Simulation summary

formula  symmetry  system  method  remark  A_iso(¹⁷⁷Hf) [MHz]  axial part (A∥ − A_iso)/2 of the ¹⁷⁷Hf hyperfine tensor [MHz]
monoclinic HfO2  P21/c  Mg on Hf's site next to W on Hf's site, charge +1, spin 1/2, about C1 symmetry, nucleus: Hf with 7 O at 2.03 to 2.21 Å, 2.17 Å from the atom with the most spin  HSE06  this charge is never the stable one; the isotropic part lacks core polarization  -18.7  -0.87